## Ta2C in P-31m, (10-10) surface, 10.9 Å film
DFT-PBEsol results
theoretical band gap: 0.00 eV
measured: bulk Ta2C (hexagonal): band gap = 0 eV (metallic, no gap)